monoclinic hafnia (P21/c), magnesium–sulfur defect pair (Mg_Hf–S_O), charge -2, on the O site with 3 Hf at 2.04 to 2.14 Å, atom: Mg with 5 O at 1.96 to 2.40 Å and 1 S at 2.32 Å, part of the defect by DFT-r2SCAN -> ground-state partial charge on magnesium from Bader analysis 1.67 e
C (Fd-3m), O on C's site next to a vacancy of C, net spin 3 μB at charge -1 and 2 μB at charge -2 by DD-r2SCAN (remark: the spin is unsure; a lower electronic state was found; such values missed their lab check) -> vertical photoluminescence energy for electron capture at charge -1 0.22 eV, vertical photoionization energy for electron emission from charge state -2 0.76 eV, vertical emission energy for radiative hole capture at charge state -2 4.83 eV, vertical optical transition energy for hole ionization at q = -1 5.37 eV
Cd-substituted γ-InSe (R3m, 3.12% Cd on the In site, 5.3×10²⁰ cm⁻³), bulk layered crystal, periodic array of neutral dopants, site beside 3 Se and 1 In (in its layer's lower half, along z), at the undoped r2SCAN+rVV10 lattice, site symmetry 3m, no spin-orbit coupling by TASK on r2SCAN+rVV10 geometries (remark: the same calculation in HSE06 missed its lab check; another form is close in energy, and other methods may prefer it) -> Burstein–Moss shift ΔEBM (undoped host, rigid bands, same hole concentration) 0.607 eV, hole optical mass from rigid-band filling of the pure host to the same carrier concentration 0.579 m0, unscreened plasma energy of the undoped host in the rigid-band approximation at the same hole concentration 1.12 eV
H2(ads) → 2 H(ads) on Ir(211) with 9.1 preadsorbed H atoms per nm², 1.09 nm² cell by rev-vdW-DF2 (remark: this method missed its lab check on clean surfaces' barriers; a stray imaginary mode, so a lower structure may lie near; the saddle is mainly another motion than the bond's breaking; the clean surface's value is doubtful) -> ETS(covered) − ETS(clean), both relative to the gas phase 0.01 eV
α-cristobalite SiO2(101) with 4.9 single silanols per nm², band of the Hf-O stretch of O bonded to Hf and La (mixed with the Si-O stretch of OH bonded to Hf and Si; one mode per cell) at the reacting site after the step La-O-H* + HfCl4 → La-O-HfCl3* + HCl (earlier: LaCp3 binds at O-H and loses Cp as CpH, then H2O replaces the grafted group's Cp with OH, releasing CpH (twice)), 1.6 nm² cell by rev-vdW-DF2 (remark: such values missed their lab check in r2SCAN+rVV10; the product may have lower forms) -> ω_harm 780 1/cm
Si(100)-(2×1), with one Cl on each dimer atom, etch step (*Si)2SiCl2 + F(g) → (*Si)SiCl2F + *Si• (F• breaking the Si-Si back bond; once the site has reacted with 1 Cl2), 1.18 nm² cell by HSE06-D3(BJ)//r2SCAN+rVV10 with a ωB97M-V cluster correction (remark: not checked against measurements; includes the strain of a crowded layer; the path was followed in a higher electronic state) -> ΔE from the separated reactants to the product -4.79 eV
cubic Mo3Si (trimolybdenum silicide) (Pm-3n), free-standing (100) nanofilm (thickness 0.18 nm), 1 atomic layer, both faces Mo/Si-terminated by DFT-r2SCAN (remark: this method missed its lab check on elements' work functions; partly reconstructed from the ideal cut; magnetic here, unlike the bulk, perhaps spuriously; counted from a Fermi level inside its gap) -> work function 4.04 eV
the reactant complex of the gas-phase abstraction Ni(EtCp)2 + OH → Ni(cyclo[C(CH2CH2)CHCHCHCH])(EtCp) + H2O, doublet by ωB97M-V//ωB97X-D3(BJ) (remark: not checked against measurements) -> enthalpy change from the free reactants at 298 K -102.0 kJ mol⁻¹
Cd_Al at the Σ7 (321)[-111] STGB in fcc Al, one Cd atom per 0.30 nm² of boundary, pulled along its normal at 0 K with the lateral lattice held, 52-site bicrystal 4.9 Å across at its narrowest with boundaries 14 Å apart, strain counted from the clean bicrystal's length, tension positive by RPBE (remark: not fully relaxed) -> normal stress at 16.5% elongation 4.1 GPa, normal stress at 24% elongation 3.9 GPa
TiN(111) slab capped by a complete layer of NH in place of the next N plane, surface N atom (bonded to H and 3 Ti, and to Hf of the adsorbate; donating an H bond to Cl; 0.1 Å above the adsorbate-free surface's top heavy atom; one of 2 alike) beside intact adsorbed HfCl4, coverage 1.08 per nm² by r2SCAN+rVV10 (remark: an idealized termination) -> N–H bond length 1.03 Å, minimum N–Ti bond length 2.07 Å, maximum bond distance r_max(N–Ti) 2.20 Å, interatomic distance of the N-Hf bond (substrate to adsorbate) 2.28 Å, H···Cl distance as donor D in D–H···Cl 2.29 Å
LiF (100) surface, ligand transfer F* + Ga(CH3)3 → CH3* + GaF(CH3)2, which hands CH3 to a top Li atom (originally bonded to 5 F), 1.18 nm² cell by rev-vdW-DF2//r2SCAN+rVV10 (remark: not checked against measurements) -> E_ads before reaction (negative = bound) -0.55 eV
Nb(CH3)3Cl2(a) → Nb(CH3)2Cl2(a) + CH3(a) on Si-terminated NbSi2(10-12) with 3.3 adsorbed N(CH3)2 per nm², 1.53 nm² cell by rev-vdW-DF2 (remark: this method missed its lab check on clean surfaces' barriers; the layer rearranges into a higher form than its reference, and a lower one may exist; the search may have missed a lower arrangement of the layer) -> energy barrier for the surface reaction from the adsorbed initial state 0.22 eV, energy of the activated complex relative to the reactant in the gas phase -0.65 eV, ETS(covered) − ETS(clean), both relative to the gas phase 0.90 eV
bilayer of a-Al2O3 on top of a-InGaZn4O7, Zn atom (bonded to 4 O at 1.98 to 2.22 Å; 2.5 Å from the defect's centre; 1.2 Å into the amorphous Al2O3 from the interface) at N on O's site with added H (charge +5; spin moment 1 μB; 1.1 Å into the amorphous InGaZn4O7 from the interface) in a stack by PBEsol ΔSCF on HSE06 geometries (remark: atoms' shifts narrowly missed their lab check; one small model of the interface; includes a wider rearrangement of the stack; atoms move off their sites) -> initial-state contribution to the Zn 2p core-level shift relative to the same atom without the defect 1.80 eV, final-state relaxation contribution to the Zn 2p BE shift vs. the same atom with no defect 0.09 eV
interstitial boron just below the scandium-terminated (010) surface of ScSi, axes c < a < b, 1.7 B atoms/nm², most stable site up to 2.15 Å deep by BEEF-vdW on rescaled rev-vdW-DF2 geometries (remark: the same calculation in rev-vdW-DF2 missed its lab check on pure metals; run without spin, though it may be magnetic; metastable, as a structure with a displaced host atom lies over 1 eV lower) -> E_abs(B) vs. BH3(g) − 3/2 H2(g) (exothermic if < 0) 0.87 eV, relative energy vs. surface B 0.11 eV
Pca2₁ HfO2 with Ca on 3.12% and W on 3.12% of the cation sites, stress-free, one quasi-random Hf30CaWO64 cell, uniform polarization reversal with the polar and spacer layers swapping roles by r2SCAN+rVV10 (remark: not checked against measurements) -> energy of the switched state relative to the initial state, with the dopant sites unchanged 0.4 meV per formula unit, half of the polarisation reversal 2P_s along the c-axis 53.4 μC cm⁻²
zinc-blende ZnS(110), with one H2S for each top Zn, a third of them split into SH and H, reaction S-H* + TiCl4 → S-TiCl3* + HCl (first ligand exchange), 1.22 nm² cell by transition-state theory on ωB97M-V//r2SCAN+rVV10 (remark: r2SCAN+rVV10 missed its lab check on barriers; the reference surface relaxed to a lower form) -> log10 of the number of barrier crossings per second per free site from the gas at 1 Torr, 100 °C -1.7, log10 of the number of barrier crossings per second per free site from the gas at 1 Torr, 200 °C -1.2, log10 of the number of barrier crossings per second per free site from the gas at 1 Torr, 300 °C -0.8, log10 of the number of barrier crossings per second per free site from the gas at 1 Torr, 400 °C -0.6, log10 k_ads→TS (k in s⁻¹) at 100 °C 1.5, log10 k_ads→TS (k in s⁻¹) at 200 °C 3.8
germanium-I, arsenic–oxygen defect pair (As_Ge–O_i), at the measured lattice, charge +1, C1 symmetry, local vibrational mode: the highest of 2, an asymmetric Ge-O-Ge stretch by DFT-PBEsol -> harmonic vibrational frequency (64-site supercell, single k-point) 795 1/cm
gaseous ZnCl2(NMe3), name: dichloro(trimethylamine)zinc by binary-encounter-Bethe (BEB) theory on Hartree-Fock orbitals with an ωB97M-V threshold (remark: this method missed its lab check) -> maximum total electron ionization cross section σ_max 18.6 Å²
SiI3OCH(CH3)2 adsorbed on Si/Ti-terminated Ti5Si3(0001) by detailed balance with unit sticking on optB88-vdW//rev-vdW-DF2 (remark: the same calculation in rev-vdW-DF2 missed its lab check on binding energies; the program warned about an electronic state; an adsorbate has partly split) -> log10 of the desorption rate constant in s⁻¹ at 200 °C -16.5, log10 of the desorption rate constant in s⁻¹ at 300 °C -10.4, log10 of the desorption rate constant in s⁻¹ at 400 °C -6.1
amorphous Ga2O3 (a-Ga2O3), Ga atom (with a share of the trapped electrons; neighbours O at 1.80, 1.83, 1.85 and 1.88 Å; nearest metal Ga at 2.90 Å; 2.29 Å from the defect) at an O vacancy (charge 0; the missing O was bonded to 4 Ga; nearest metals Ga at 2.0 Å, Ga at 2.1 Å, Ga at 2.3 Å, Ga at 2.3 Å and Ga at 3.1 Å) by HSE06 ΔSCF on r2SCAN geometries (remark: not checked against measurements; a learned potential made the glass) -> Ga 2p core-level shift (CLS) from the mean Ga binding energy in the pristine film 0.20 eV
alpha-aluminum oxide, cobalt in an interstitial position (Co_i), charge +1, 2 unpaired electrons, no free-carrier scattering, 1e20 defects/cm³, 300 K, relaxation-time approximation by PBEsol (partly with r2SCAN force constants) + T-matrix and Boltzmann transport (remark: the same calculation in r2SCAN missed its lab check on dopants that give free carriers; the defect's scattering is probably a little low; leaves out scattering by the defect's spin or reorientation) -> phonon frequency at 50% cumulative lattice thermal conductivity 3.9 THz, cutoff phonon mean free path for 50% accumulation of κ_lat 48 nm
bare β-Si3N4(0001), C atom (bonded to 3 H and N; C-N 1.44 Å; one of 2 alike) of intact adsorbed Ti(NMe2)4, coverage 0.67 per nm² by r2SCAN ΔSCF on r2SCAN+rVV10 geometries (remark: its lab check passed, but had no case like this; the surface is metastable, as it has a lower form; at best metastable, as a reacted form is lower) -> BE(C 1s) relative to E_vac of the surface prior to adsorption (single-line experimental calibration) 292.60 eV
amorphous InGaZnO4 (a-InGaZnO4), O atom (bonded to 2 In and 1 Ga; 3.49 Å from the defect) at an O vacancy with one H 3.5 Å away (charge -1; as H on metal; the missing O was bonded to 3 In and 1 Ga; the metals nearest to the vacant site are In at 1.6 Å, In at 1.8 Å, In at 2.2 Å, Zn at 3.5 Å and Ga at 3.6 Å) by DFT-r2SCAN (remark: such values missed their lab check; a learned potential made the glass; metals trap two of the electrons, and in HSE06 such forms are almost never as stable as charge +1) -> ¹⁷O QCC (C_Q) 5.13 MHz, asymmetry parameter η of the electric field gradient tensor 0.45
saddle point for the gas-phase SiHF3 + H2 → SiH2F2 + HF protonolysis reaction, singlet path by ωB97X-D3(BJ) -> d(Si–F) of the breaking bond 1.90 Å, Mayer bond order (MBO) of the Si–F bond being broken 0.57, breaking H-H bond distance 0.99 Å, Mayer bond order of the breaking H-H bond 0.42, length of the forming Si–H bond 1.67 Å, Mayer bond order of the forming Si-H bond 0.53